DFT results

Compound	System	Method	Remark	Maximum interlayer shear stress [MPa]
an antiparallel bilayer of SnS2 sliding from AbC AcB to AbC BaC stacking	under a vertical pressure of 8 GPa, sites lettered from the bottom, anions in capitals	rev-vdW-DF2	not checked against measurements	1842